crystal, space group, case, functional, remark, work function φ [eV]
Al2Ta3C(001) surface, "P4_132, #213", 3.5 Å slab, PBEsol, doubtful, 4.05
InY3Mg2(110) surface, "P4/mmm, #123", 10.6 Å slab, HSE06, -, 3.76
In5ZnLa6(100) surface, "Cmmm, #65", 8.2 Å slab, r²SCAN, -, 3.41
AgCa2(10-10) surface, "P-62m, #189", 14.1 Å slab, r²SCAN, -, 2.70